Compound & Symmetry & System & Functional & Remark & Result \\
\hline
La6MoO12 & R-3 & at 4 GPa & GGA-PBEsol & - & ε$_s$ 25 \\
YbIn2Sb2 & P-3m1 & - & r2SCAN meta-GGA & doubtful & enthalpy of formation -0.4 eV per atom \\
Cu2TiSTe2 & C2/m & - & GGA-PBEsol & - & polycrystalline shear modulus in the Voigt-Reuss-Hill approximation 26.55 GPa; VRH-averaged elastic modulus E 68.36 GPa; Poisson's ratio (Hill) 0.288; aggregate compressional wave velocity V$_P$ 3.812 km/s; v$_t$ (polycrystal) 2.082 km/s; elastic Debye temperature θ$_D$ 251.0 K \\
InCuSiS$_4$ & I$\bar{4}$ & - & HSE12s & - & calculated band gap E$_g$ 2.9 eV \\